Calculated properties

| compound | case | theory | remark | outward kinetic energy left to the O once it has escaped (estimated after a recoil of 7.456 eV) [eV] | outward kinetic energy left to the O once it has escaped (estimated after a recoil of 9.7 eV) [eV] |
|---|---|---|---|---|---|
| pristine Cu2O(111) | recoil ejection of O from the surface, kick along the outward normal to the O atom, which has 4 O-Cu bonds to the surface and lies 1.14 Å below the highest atom, 1.24 nm² cell at 0 K | r2SCAN molecular dynamics | not checked against measurements | 0.10 | 2.65 |